{"compound": "Mg3Zn3SSe5", "space_group": "Cm", "method": "PET-MAD-S 1.6 (machine-learned potential)", "heat of formation [eV per atom]": -1.17}
{"compound": "In3AlGa2Se6", "system": "sheet", "method": "DFT (PBE)", "heat of formation [eV per atom]": -0.56}